With DFT-r2SCAN, we obtain for an O atom (bonded to 2 In and 2 Zn; 3.68 Å from the defect) at an O vacancy holding two H (charge 0; as two H on metals; the missing O was bonded to 3 In; nearest metals In at 1.9 Å, In at 2.3 Å, In at 2.4 Å, Zn at 3.2 Å and Zn at 3.3 Å) in amorphous In-Zn-O with In:Zn = 1:1 (remark: not checked against measurements; a learned potential made the glass; includes a lasting rearrangement of the glass; with the core hole its sign may differ) an initial-state O 1s core-level shift (CLS) from the mean O binding energy in the defect-free film of 0.16 eV and an initial-state O 1s core-level binding energy shift relative to the same atom in the defect-free structure of -0.03 eV.
With DFT-r2SCAN, we obtain for an O atom (bonded to 2 Ga and 1 Zn; 3.54 Å from the defect) at an O vacancy with one H 2.2 Å away (charge -1; as H on metal; the missing O was bonded to 2 Ga and 1 Zn; the metals nearest to the vacant site are Ga at 1.6 Å, Zn at 1.7 Å, Ga at 2.7 Å, Zn at 3.1 Å and Zn at 3.2 Å) in amorphous In-Ga-Zn oxide (In:Ga:Zn = 1:1:2) (remark: not checked against measurements; a learned potential made the glass; metals trap two of the electrons, and in HSE06 such forms are almost never as stable as charge +1; includes a lasting rearrangement of the glass; without the cell's charged background, about 0.2 eV higher per unit of positive charge; with the core hole its sign may differ) an initial-state O 1s core-level shift (CLS) from the mean O binding energy in the defect-free film of -0.07 eV and an initial-state O 1s core-level binding energy shift relative to the same atom in the defect-free structure of 0.12 eV.
With DFT-r2SCAN, we obtain for an O atom (bonded to 1 In, 1 Ga and 2 Zn; 3.03 Å from the defect) at an O vacancy holding one H (charge -1; as H on metal; the missing O was bonded to 3 In and 1 Zn; nearest metals In at 1.8 Å, In at 2.1 Å, Zn at 2.2 Å, In at 2.3 Å and Ga at 3.2 Å) in a-InGaZnO (In:Ga:Zn = 2:1:1) (remark: not checked against measurements; a learned potential made the glass; it may ionize in a larger cell; metals trap two of the electrons, and in HSE06 such forms are almost never as stable as charge +1; without the cell's charged background, about 0.2 eV higher per unit of positive charge; with the core hole its sign may differ) an initial-state O 1s core-level shift (CLS) from the mean O binding energy in the defect-free film of 0.41 eV and an initial-state O 1s core-level binding energy shift relative to the same atom in the defect-free structure of 0.25 eV.
Calculations on an O atom (bonded to 4 Zn; 3.07 Å from the defect) at interstitial H (charge +1; as a hydroxyl; nearest metals Ga at 2.4 Å, Zn at 2.5 Å, Zn at 2.5 Å, Zn at 2.7 Å and Zn at 2.7 Å) in amorphous Ga-Zn-O with Ga:Zn = 1:2 with DFT-r2SCAN (remark: not checked against measurements; a learned potential made the glass; includes a lasting rearrangement of the glass; without the cell's charged background, about 0.2 eV higher per unit of positive charge; with the core hole its sign may differ) yield an initial-state O 1s core-level shift (CLS) from the mean O binding energy in the defect-free film of -0.32 eV and an initial-state O 1s core-level binding energy shift relative to the same atom in the defect-free structure of -0.09 eV.
With DFT-r2SCAN, we obtain for an O atom (bonded to 4 Zn; 3.29 Å from the defect) at an O vacancy (charge +2; the missing O was bonded to 2 In and 2 Zn; nearest metals Zn at 1.8 Å, In at 2.6 Å, Zn at 2.6 Å, In at 2.7 Å and In at 3.4 Å) in a-InGaZnO (In:Ga:Zn = 2:1:3) (remark: not checked against measurements; a learned potential made the glass; includes a lasting rearrangement of the glass; without the cell's charged background, about 0.2 eV higher per unit of positive charge; with the core hole its sign may differ) an initial-state O 1s core-level shift (CLS) from the mean O binding energy in the defect-free film of -0.28 eV and an initial-state O 1s core-level binding energy shift relative to the same atom in the defect-free structure of -0.32 eV.
With DFT-r2SCAN, we obtain for an O atom (bonded to 2 Ga and 1 Zn; 3.52 Å from the defect) at interstitial H (charge -1; as a hydroxyl; nearest metals Ga at 2.4 Å, Ga at 2.6 Å, Ga at 2.9 Å, Zn at 3.0 Å and Ga at 3.1 Å) in amorphous Ga-Zn-O with Ga:Zn = 2:1 (remark: not checked against measurements; a learned potential made the glass; metals trap two of the electrons; without the cell's charged background, about 0.2 eV higher per unit of positive charge; with the core hole its sign may differ) an initial-state O 1s core-level shift (CLS) from the mean O binding energy in the defect-free film of -0.01 eV and an initial-state O 1s core-level binding energy shift relative to the same atom in the defect-free structure of 0.00 eV.
Calculations on an O atom (neighbours Zn at 1.92 Å (which has 4 O), Zn at 2.01 Å (4 O), Zn at 2.07 Å (4 O), Zn at 2.12 Å (5 O)) in amorphous In-Zn-O with In:Zn = 1:5 (pristine, quenched model 6) with DFT-r2SCAN (remark: not checked against measurements; a learned potential made the glass) yield an initial-state O 1s core-level shift (CLS) from the mean O binding energy in the defect-free film of -0.01 eV.
With DFT-r2SCAN, we obtain for an O atom (bonded to 3 In and 1 Ga; 3.89 Å from the defect) at an O vacancy holding one H (charge -1; as H on metal; the missing O was bonded to 1 In, 1 Ga and 1 Zn; nearest metals In at 1.9 Å, Ga at 2.0 Å, Zn at 2.4 Å, In at 2.5 Å and Ga at 3.0 Å) in a-InGaZnO (In:Ga:Zn = 3:2:1) (remark: not checked against measurements; a learned potential made the glass; it may ionize in a larger cell; metals trap two of the electrons, and in HSE06 such forms are almost never as stable as charge +1; includes a lasting rearrangement of the glass; without the cell's charged background, about 0.2 eV higher per unit of positive charge; with the core hole its sign may differ) an initial-state O 1s core-level shift (CLS) from the mean O binding energy in the defect-free film of -0.02 eV and an initial-state O 1s core-level binding energy shift relative to the same atom in the defect-free structure of -0.26 eV.
Calculations on an O atom (of a hydroxyl; neighbours Zn at 2.01 Å (which has 4 O), Zn at 2.06 Å (3 O), Zn at 2.08 Å (5 O); H at 1.025 Å; 1.03 Å from the defect) at interstitial H (charge -1; as a hydroxyl; nearest metals Zn at 2.3 Å, Zn at 2.5 Å, Zn at 2.5 Å, Zn at 2.6 Å and Zn at 2.9 Å) in amorphous In-Ga-Zn oxide (In:Ga:Zn = 1:1:4) with DFT-r2SCAN (remark: not checked against measurements; a learned potential made the glass; metals trap two of the electrons, and in HSE06 such forms are almost never as stable as charge +1; includes a lasting rearrangement of the glass; without the cell's charged background, about 0.2 eV higher per unit of positive charge; with the core hole its sign may differ) yield an initial-state O 1s core-level shift (CLS) from the mean O binding energy in the defect-free film of 0.68 eV and an initial-state O 1s core-level binding energy shift relative to the same atom in the defect-free structure of 0.61 eV.
With DFT-r2SCAN, we obtain for an O atom (bonded to 3 In and 1 Zn; 3.97 Å from the defect) at an O vacancy holding one H (charge -1; as H on metal; the missing O was bonded to 2 In and 1 Zn; nearest metals Zn at 1.9 Å, In at 2.1 Å, In at 2.2 Å, Zn at 2.6 Å and Zn at 2.9 Å) in amorphous In-Zn-O with In:Zn = 1:3 (remark: not checked against measurements; a learned potential made the glass; it may ionize in a larger cell; metals trap two of the electrons, and in HSE06 such forms are almost never as stable as charge +1; without the cell's charged background, about 0.2 eV higher per unit of positive charge; with the core hole its sign may differ) an initial-state O 1s core-level shift (CLS) from the mean O binding energy in the defect-free film of -0.13 eV and an initial-state O 1s core-level binding energy shift relative to the same atom in the defect-free structure of -0.03 eV.
With DFT-r2SCAN, we obtain for an O atom (bonded to 2 In and 1 Ga; 3.17 Å from the defect) at an O vacancy holding two H (charge +2; as one H on metal and a hydroxyl; the missing O was bonded to 1 In and 2 Ga; nearest metals Ga at 1.9 Å, In at 1.9 Å, Ga at 3.1 Å, Ga at 3.2 Å and Ga at 3.6 Å) in a-InGaZnO (In:Ga:Zn = 2:3:1) (remark: not checked against measurements; a learned potential made the glass; includes a lasting rearrangement of the glass; without the cell's charged background, about 0.2 eV higher per unit of positive charge; with the core hole its sign may differ) an initial-state O 1s core-level shift (CLS) from the mean O binding energy in the defect-free film of -0.25 eV and an initial-state O 1s core-level binding energy shift relative to the same atom in the defect-free structure of 0.12 eV.
Calculations on an O atom (bonded to 1 In and 2 Ga; 3.71 Å from the defect) at interstitial H (charge +1; as a hydroxyl; nearest metals Ga at 2.4 Å, In at 2.8 Å, Ga at 2.8 Å, In at 3.0 Å and Ga at 3.1 Å) in amorphous In-Ga-O with In:Ga = 1:2 with DFT-r2SCAN (remark: not checked against measurements; a learned potential made the glass; without the cell's charged background, about 0.2 eV higher per unit of positive charge; with the core hole its sign may differ) yield an initial-state O 1s core-level shift (CLS) from the mean O binding energy in the defect-free film of -0.14 eV and an initial-state O 1s core-level binding energy shift relative to the same atom in the defect-free structure of -0.03 eV.
Calculations on an O atom (bonded to 4 In; 3.77 Å from the defect) at interstitial H (charge -1; as a hydroxyl; nearest metals Zn at 2.4 Å, In at 2.6 Å, In at 2.7 Å, In at 3.0 Å and In at 3.3 Å) in amorphous In-Ga-Zn oxide (In:Ga:Zn = 4:1:1) with DFT-r2SCAN (remark: not checked against measurements; a learned potential made the glass; metals trap two of the electrons, and in HSE06 such forms are almost never as stable as charge +1; includes a lasting rearrangement of the glass; without the cell's charged background, about 0.2 eV higher per unit of positive charge; with the core hole its sign may differ) yield an initial-state O 1s core-level shift (CLS) from the mean O binding energy in the defect-free film of -0.07 eV and an initial-state O 1s core-level binding energy shift relative to the same atom in the defect-free structure of -0.26 eV.
Calculations on an O atom (bonded to 2 Ga and 1 Zn; 3.08 Å from the defect) at an O vacancy (charge +2; the missing O was bonded to 1 Ga and 2 Zn; nearest metals Ga at 2.3 Å, Zn at 2.4 Å, Zn at 2.9 Å, Ga at 2.9 Å and Ga at 3.1 Å) in amorphous Ga-Zn-O with Ga:Zn = 1:1 with DFT-r2SCAN (remark: not checked against measurements; a learned potential made the glass; without the cell's charged background, about 0.2 eV higher per unit of positive charge; with the core hole its sign may differ) yield an initial-state O 1s core-level shift (CLS) from the mean O binding energy in the defect-free film of 0.23 eV and an initial-state O 1s core-level binding energy shift relative to the same atom in the defect-free structure of 0.42 eV.
Calculations on an O atom (bonded to 3 In and 1 Zn; 3.14 Å from the defect) at interstitial H (charge -1; as H on metal; nearest metals In at 1.8 Å, In at 1.8 Å, In at 3.2 Å, In at 3.5 Å and In at 3.6 Å) in amorphous In-Zn-O with In:Zn = 2:1 with DFT-r2SCAN (remark: not checked against measurements; a learned potential made the glass; usually not the lowest form at this charge; includes a lasting rearrangement of the glass; without the cell's charged background, about 0.2 eV higher per unit of positive charge; with the core hole its sign may differ) yield an initial-state O 1s core-level shift (CLS) from the mean O binding energy in the defect-free film of -0.19 eV and an initial-state O 1s core-level binding energy shift relative to the same atom in the defect-free structure of 0.06 eV.
With DFT-r2SCAN, we obtain for an O atom (bonded to 1 In, 2 Ga and 1 Zn; 2.37 Å from the defect) at interstitial H (charge -1; as a hydroxyl; nearest metals Ga at 2.3 Å, Ga at 2.5 Å, Ga at 2.5 Å, Ga at 2.6 Å and Ga at 2.7 Å) in a-InGaZnO (In:Ga:Zn = 1:4:1) (remark: not checked against measurements; a learned potential made the glass; it may ionize in a larger cell; metals trap two of the electrons, and in HSE06 such forms are almost never as stable as charge +1; without the cell's charged background, about 0.2 eV higher per unit of positive charge; with the core hole its sign may differ) an initial-state O 1s core-level shift (CLS) from the mean O binding energy in the defect-free film of -0.03 eV and an initial-state O 1s core-level binding energy shift relative to the same atom in the defect-free structure of 0.00 eV.
With DFT-r2SCAN, we obtain for an O atom (bonded to 1 Ga and 3 Zn; 3.74 Å from the defect) at an O vacancy (charge 0; the missing O was bonded to 2 Ga and 1 Zn; nearest metals Ga at 1.5 Å, Ga at 1.5 Å, Zn at 2.1 Å, Zn at 3.0 Å and Zn at 3.4 Å) in amorphous Ga-Zn-O with Ga:Zn = 1:5 (remark: not checked against measurements; a learned potential made the glass; with the core hole its sign may differ) an initial-state O 1s core-level shift (CLS) from the mean O binding energy in the defect-free film of 0.12 eV and an initial-state O 1s core-level binding energy shift relative to the same atom in the defect-free structure of 0.04 eV.
Calculations on an O atom (bonded to 1 In, 1 Ga and 2 Zn; 2.90 Å from the defect) at two interstitial H from a split H2 (charge 0; as one H on metal and a hydroxyl; the metals nearest to either H are Zn at 1.7 Å, Zn at 1.8 Å, Ga at 2.3 Å, Zn at 2.5 Å and In at 2.7 Å) in a-InGaZnO (In:Ga:Zn = 1:3:6) with DFT-r2SCAN (remark: not checked against measurements; a learned potential made the glass; with the core hole its sign may differ) yield an initial-state O 1s core-level shift (CLS) from the mean O binding energy in the defect-free film of -0.15 eV and an initial-state O 1s core-level binding energy shift relative to the same atom in the defect-free structure of -0.07 eV.
With DFT-r2SCAN, we obtain for an O atom (bonded to 2 In and 2 Zn; 3.10 Å from the defect) at an O vacancy with one H 2.8 Å away (charge -1; as H on metal; the missing O was bonded to 2 In and 1 Zn; the metals nearest to the vacant site are In at 1.8 Å, Zn at 1.9 Å, In at 2.5 Å, Zn at 2.7 Å and In at 3.6 Å) in amorphous In-Zn-O with In:Zn = 5:1 (remark: not checked against measurements; a learned potential made the glass; it may ionize in a larger cell; metals trap two of the electrons, and in HSE06 such forms are almost never as stable as charge +1; without the cell's charged background, about 0.2 eV higher per unit of positive charge; with the core hole its sign may differ) an initial-state O 1s core-level shift (CLS) from the mean O binding energy in the defect-free film of -0.04 eV and an initial-state O 1s core-level binding energy shift relative to the same atom in the defect-free structure of 0.23 eV.
Calculations on an O atom (bonded to 2 In and 2 Zn; 2.41 Å from the defect) at interstitial H (charge -1; as H on metal; nearest metals Zn at 1.8 Å, In at 1.9 Å, In at 2.3 Å, Zn at 2.8 Å and Zn at 3.2 Å) in amorphous In-Zn-O with In:Zn = 1:2 with DFT-r2SCAN (remark: not checked against measurements; a learned potential made the glass; usually not the lowest form at this charge; includes a lasting rearrangement of the glass; without the cell's charged background, about 0.2 eV higher per unit of positive charge; with the core hole its sign may differ) yield an initial-state O 1s core-level shift (CLS) from the mean O binding energy in the defect-free film of -0.28 eV and an initial-state O 1s core-level binding energy shift relative to the same atom in the defect-free structure of -0.29 eV.
With DFT-r2SCAN, we obtain for an O atom (bonded to 2 Ga and 1 Zn; 3.83 Å from the defect) at interstitial H (charge -1; as a hydroxyl; nearest metals Ga at 2.4 Å, Ga at 2.5 Å, Ga at 2.6 Å, Ga at 3.1 Å and Ga at 3.2 Å) in amorphous Ga-Zn-O with Ga:Zn = 5:1 (remark: not checked against measurements; a learned potential made the glass; metals trap two of the electrons; includes a lasting rearrangement of the glass; without the cell's charged background, about 0.2 eV higher per unit of positive charge; with the core hole its sign may differ) an initial-state O 1s core-level shift (CLS) from the mean O binding energy in the defect-free film of 0.36 eV and an initial-state O 1s core-level binding energy shift relative to the same atom in the defect-free structure of 0.22 eV.
Calculations on an O atom (bonded to 2 In and 1 Ga; to 3 In without the defect; 2.10 Å from the defect) at an O vacancy (charge 0; the missing O was bonded to 2 In and 1 Ga; nearest metals In at 1.7 Å, In at 1.9 Å, Ga at 2.0 Å, In at 3.6 Å and In at 3.8 Å) in amorphous In-Ga-O with In:Ga = 2:1 with DFT-r2SCAN (remark: not checked against measurements; a learned potential made the glass; with the core hole its sign may differ) yield an initial-state O 1s core-level shift (CLS) from the mean O binding energy in the defect-free film of -0.14 eV and an initial-state O 1s core-level binding energy shift relative to the same atom in the defect-free structure of 0.22 eV.
With DFT-r2SCAN, we obtain for an O atom (bonded to 1 In, 1 Ga and 1 Zn; 2.12 Å from the defect) at interstitial H (charge -1; as a hydroxyl; nearest metals Ga at 2.4 Å, Ga at 2.4 Å, In at 2.8 Å, Ga at 2.9 Å and Ga at 3.0 Å) in a-InGaZnO (In:Ga:Zn = 1:2:1) (remark: not checked against measurements; a learned potential made the glass; it may ionize in a larger cell; metals trap two of the electrons, and in HSE06 such forms are almost never as stable as charge +1; includes a lasting rearrangement of the glass; without the cell's charged background, about 0.2 eV higher per unit of positive charge; with the core hole its sign may differ) an initial-state O 1s core-level shift (CLS) from the mean O binding energy in the defect-free film of -0.31 eV and an initial-state O 1s core-level binding energy shift relative to the same atom in the defect-free structure of 0.21 eV.
Calculations on an O atom (bonded to 2 In, 1 Ga and 1 Zn; 3.57 Å from the defect) at an O vacancy holding two H (charge +2; as one H on metal and a hydroxyl; the missing O was bonded to 2 In and 1 Ga; nearest metals Ga at 1.8 Å, In at 2.0 Å, In at 2.3 Å, In at 3.2 Å and In at 3.5 Å) in amorphous In-Ga-Zn oxide (In:Ga:Zn = 10:1:1) with DFT-r2SCAN (remark: not checked against measurements; a learned potential made the glass; without the cell's charged background, about 0.2 eV higher per unit of positive charge; with the core hole its sign may differ) yield an initial-state O 1s core-level shift (CLS) from the mean O binding energy in the defect-free film of 0.56 eV and an initial-state O 1s core-level binding energy shift relative to the same atom in the defect-free structure of 0.02 eV.